First-principles data

HSE06 run on Y2CrN (space group R-3m), +3% biaxial strain in the (0001) plane, other dimensions held finished: magnetic moment = 0.82 μB/atom
PBEsol run on Ni8LiCu3 (space group #164) finished: magnetic moment = 0.27 μB/atom
BEEF-vdW run on IrNi5 (space group Cmmm) finished: magnetic moment = 0.63 μB/atom
HISS run on ZrIrCoAl (space group F-43m) finished: magnetic moment = 0.25 μB/atom
r²SCAN run on La2Mn2O3Se2 (space group I4/mmm) finished: magnetic moment = 0.00 μB/atom
r²SCAN run on Cu2CoHfSe4 (space group #121) finished: magnetic moment = 0.00 μB/atom
mBEEF run on Cs2MoOBr5 (space group #107) finished: magnetic moment = 0.11 μB/atom
r²SCAN+D3(BJ)-ATM run on VZn3 (space group Fm-3m) finished: magnetic moment = 0.59 μB/atom
PBEsol run on FeNi4Ge3 (space group #123) finished: magnetic moment = 0.44 μB/atom
r²SCAN run on MoAlOCl4 (space group #12) (remark: doubtful) finished: magnetic moment = 0.12 μB/atom
PBEsol run on CoZn2 (space group P-3m1) finished: magnetic moment = 0.41 μB/atom
TASK run on FePtO3 (space group #148) (remark: not the ground state) finished: magnetic moment = 0.00 μB/atom
r²SCAN-L run on CrAu5 (space group Cmmm) finished: magnetic moment = 0.00 μB/atom
HSE06+D3 run on CdI2-type vanadium diiodide, -1.5% axial strain in the [1-100] direction finished: magnetic moment = 1.00 μB/atom
PBEsol run on MnRhF6 (space group #148) (remark: not the ground state) finished: magnetic moment = 0.50 μB/atom
r²SCAN-L run on RuAg (space group #156) finished: magnetic moment = 0.17 μB/atom